Within r2SCAN, LiBiAs2O7 [C2] is found to have a valence-band separation E_v1 − E_v2 of 0.75 eV.
BaAg2Br4 [I-42d] was studied in r2SCAN+rVV10, where its valence-band separation E_v1 − E_v2 equals 0.05 eV.
Pr2TiO5 [Pnma] was studied in r2SCAN, where its valence-band separation E_v1 − E_v2 equals 0.00 eV.
Bi2Au5F21 [P-1] was studied in r2SCAN, where its valence-band separation E_v1 − E_v2 equals 0.00 eV.
Within r2SCAN+rVV10, K6OBr4 [R-3c] is found to have a valence-band separation E_v1 − E_v2 of 0.00 eV.
CaAgIrF6 [P-31c] was studied in r2SCAN, where its valence-band separation E_v1 − E_v2 equals 0.00 eV.
C18H17ClO2S [P-1] was studied in r2SCAN+rVV10, where its valence-band separation E_v1 − E_v2 equals 0.24 eV.
Within r2SCAN+rVV10, TlCdBr3 [Pnma] is found to have a valence-band separation E_v1 − E_v2 of 0.00 eV.
Within r2SCAN, RbSeF5 [Pnma] is found to have a valence-band separation E_v1 − E_v2 of 0.00 eV.
Sr6ZnNb2O12 [C2/m] was studied in r2SCAN, where its valence-band separation E_v1 − E_v2 equals 0.49 eV.
glaserite-type K3HoV2O8 was studied in r2SCAN, where its valence-band separation E_v1 − E_v2 equals 0.00 eV.
Within r2SCAN+rVV10, K2AgYBr6 [P21/c] is found to have a valence-band separation E_v1 − E_v2 of 0.00 eV.
Within r2SCAN+rVV10, Na3BiCl6 [C2] is found to have a valence-band separation E_v1 − E_v2 of 0.57 eV.
K2Cd(SeCN)4·2H2O [C2/c] was studied in r2SCAN+rVV10, where its valence-band separation E_v1 − E_v2 equals 0.00 eV.
La5InTe8 [I-4] was studied in r2SCAN+rVV10, where its valence-band separation E_v1 − E_v2 equals 0.74 eV.
Within r2SCAN, Na4AgF5 [Immm] is found to have a valence-band separation E_v1 − E_v2 of 0.63 eV.